{"compound": "initially bare TiN(100), then modified (N replaced by 2 O: 2.8 per nm²)", "system": "recoil ejection of TiO from the surface, kick along the outward normal to the group TiO as a whole, which has 3 Ti-N and 2 Ti-O bonds to the surface and whose Ti lies 1.64 Å below the highest atom, 0.71 nm² cell at 0 K, one trajectory after a recoil of 6.981 eV", "method": "r2SCAN molecular dynamics", "out-of-plane translational kinetic energy of the TiO group at time 152.31 fs [eV]": 0.56}